Simulation summary

Calculations on tetragonal Ca4AsPO (space group I4mm, no. 107) with HSE yield a high-frequency dielectric constant ε_∞ of 6.45, a n of 2.54, a birefringence of 0.078, a sub-bandgap reflectance of 0.189 and an electronic polarizability of 23.9 Å³ per formula unit.
Calculations on orthorhombic silver niobium oxide AgNb3O8 (space group Ibam, no. 72) with r2SCAN + spin-orbit coupling yield an intrinsic electrical conductivity in the a direction divided by the relaxation time at 900 K of 0.00016 ×10¹⁸ per Ω m s, a conductivity-to-relaxation-time ratio (undoped, b direction, 900 K) of 0.00012 ×10¹⁸ per Ω m s and an intrinsic σ/τ along c at 900 K of 7.3e-05 ×10¹⁸ per Ω m s.